LiRu2Si (space group Fm-3m) was studied in DFT-PBEsol, where its ω_ln equals 15.5 meV, its clean-limit London penetration depth equals 30 nm, its intrinsic coherence length ξ_0 equals 110 nm, its spread of SC gap Δ(k) over the FS equals 49 % and its product λ⟨ω²⟩ of EPC constant and mean square phonon frequency equals 275 meV².

hexagonal NaPt₃B (space group P6/mmm) was studied in DFT-PBEsol, where its ω_ln equals 12.5 meV and its product λ⟨ω²⟩ of EPC constant and mean square phonon frequency equals 134 meV².